Q: What does r²SCAN+rVV10 give for orthorhombic CsReBr4 (space group Pbca)?
A: The electron DOS effective mass is 12 m₀, the 300 K effective density of conduction-band states NC is 1e+21 per cm³, the gap to the next-higher conduction band in the same spin channel is 0.00 eV, the mh* is 5.4 m₀, the m*_DOS,h is 4.8 m₀ and the hole effective density of states (Nv) at 300 K is 2.6e+20 per cm³.

Q: What does DFT (r2SCAN) give for trigonal KAgTiF6 (space group P312)?
A: The electron DOS effective mass is 22 m₀, the 300 K effective density of conduction-band states NC is 2.5e+21 per cm³, the energy difference between the first and second conduction bands is 0.05 eV, the mh* is 44 m₀, the m*_DOS,h is 34 m₀ and the hole effective density of states (Nv) at 300 K is 4.9e+21 per cm³.

Q: What does r²SCAN+U give for monoclinic Bi3Mn2O7 (space group Cm)?
A: The electron DOS effective mass is 1.5 m₀, the 300 K effective density of conduction-band states NC is 4.8e+19 per cm³, the gap to the next-higher conduction band in the same spin channel is 0.60 eV, the mh* is 1.7 m₀, the m*_DOS,h is 3.8 m₀ and the hole effective density of states (Nv) at 300 K is 1.8e+20 per cm³.

Task: estimate the r²SCAN+rVV10 result for monoclinic TlGeCl2F (space group P2_1/m).
Answer: electron DOS effective mass 1.1 m₀, 300 K effective density of conduction-band states NC 3.1e+19 per cm³, energy difference between the first and second conduction bands 0.58 eV, mh* 2.9 m₀, m*_DOS,h 4.9 m₀ and hole effective density of states (Nv) at 300 K 2.8e+20 per cm³

Task: estimate the DFT (r2SCAN) result for SbO(PO4) (space group C2/c).
Answer: electron DOS effective mass 0.64 m₀, 300 K effective density of conduction-band states NC 1.3e+19 per cm³, energy difference between the first and second conduction bands 2.45 eV, mh* 4.7 m₀, m*_DOS,h 5.6 m₀ and hole effective density of states (Nv) at 300 K 3.3e+20 per cm³

Task: estimate the DFT (r2SCAN) result for monoclinic CaBi(BF4)F6 (space group P2_1/c).
Answer: electron DOS effective mass 1.7 m₀, 300 K effective density of conduction-band states NC 5.4e+19 per cm³, energy difference between the first and second conduction bands 0.22 eV, mh* 28 m₀, m*_DOS,h 15 m₀ and hole effective density of states (Nv) at 300 K 1.4e+21 per cm³

Task: estimate the DFT (r2SCAN) result for tetragonal HgBeS2 (space group I-42d).
Answer: electron DOS effective mass 0.25 m₀, 300 K effective density of conduction-band states NC 3.2e+18 per cm³, energy difference between the first and second conduction bands 0.78 eV, mh* 0.90 m₀, m*_DOS,h 1.0 m₀ and hole effective density of states (Nv) at 300 K 2.5e+19 per cm³

Task: estimate the DFT (r2SCAN) result for orthorhombic CaHfS3 (calcium hafnium sulfide) (space group Pnma).
Answer: electron DOS effective mass 0.67 m₀, 300 K effective density of conduction-band states NC 1.4e+19 per cm³, energy difference between the first and second conduction bands 0.00 eV, mh* 0.52 m₀, m*_DOS,h 0.58 m₀ and hole effective density of states (Nv) at 300 K 1.1e+19 per cm³

Task: estimate the DFT (r2SCAN) result for tetragonal Rb2CuCl4·2H2O (space group P4_2/mnm).
Answer: electron DOS effective mass 17 m₀, 300 K effective density of conduction-band states NC 1.8e+21 per cm³, gap to the next-higher conduction band in the same spin channel 0.00 eV, energy of the opposite-spin conduction band minimum above the CBM 3.55 eV, mh* 2.4 m₀ and m*_DOS,h 1.3 m₀

Task: estimate the r²SCAN+rVV10 result for Ge(SH)2S (space group Imm2).
Answer: electron DOS effective mass 0.97 m₀, 300 K effective density of conduction-band states NC 2.4e+19 per cm³, energy difference between the first and second conduction bands 1.98 eV, mh* 1.1 m₀, m*_DOS,h 1.7 m₀ and hole effective density of states (Nv) at 300 K 5.7e+19 per cm³

Task: estimate the DFT (r2SCAN) result for CaIn2F8 (space group C2/m).
Answer: electron DOS effective mass 0.60 m₀, 300 K effective density of conduction-band states NC 1.2e+19 per cm³, energy difference between the first and second conduction bands 2.65 eV, mh* 4.7 m₀, m*_DOS,h 5.2 m₀ and hole effective density of states (Nv) at 300 K 3e+20 per cm³

Task: estimate the r²SCAN+rVV10 result for hexagonal LaCeH2I4 (space group P-6m2).
Answer: electron DOS effective mass 19 m₀, 300 K effective density of conduction-band states NC 2.1e+21 per cm³, gap to the next-higher conduction band in the same spin channel 0.01 eV, energy of the opposite-spin conduction band minimum above the CBM 0.71 eV, mh* 16 m₀ and m*_DOS,h 4.7 m₀

Task: estimate the r²SCAN+rVV10 result for monoclinic KHg5Cl11 (space group C2/m).
Answer: electron DOS effective mass 0.51 m₀, 300 K effective density of conduction-band states NC 9.2e+18 per cm³, energy difference between the first and second conduction bands 1.01 eV, mh* 3.9 m₀, m*_DOS,h 8.2 m₀ and hole effective density of states (Nv) at 300 K 5.9e+20 per cm³

Q: What does DFT (r2SCAN) give for monoclinic Cs2LaPu3O12 (space group C2/m)?
A: The electron DOS effective mass is 3.5 m₀, the 300 K effective density of conduction-band states NC is 1.7e+20 per cm³, the gap to the next-higher conduction band in the same spin channel is 0.07 eV, the energy of the opposite-spin conduction band minimum above the CBM is 0.37 eV, the mh* is 7.6 m₀ and the m*_DOS,h is 5.4 m₀.

Q: What does DFT (r2SCAN) give for trigonal Rb3YPu2O9 (space group P3m1)?
A: The electron DOS effective mass is 14 m₀, the 300 K effective density of conduction-band states NC is 1.3e+21 per cm³, the gap to the next-higher conduction band in the same spin channel is 0.00 eV, the energy of the opposite-spin conduction band minimum above the CBM is 0.04 eV, the mh* is 11 m₀ and the m*_DOS,h is 8.4 m₀.

Task: estimate the r²SCAN+rVV10 result for K2SiSe3 (space group C2/m).
Answer: electron DOS effective mass 0.92 m₀, 300 K effective density of conduction-band states NC 2.2e+19 per cm³, energy difference between the first and second conduction bands 1.08 eV, mh* 1.8 m₀, m*_DOS,h 1.8 m₀ and hole effective density of states (Nv) at 300 K 5.9e+19 per cm³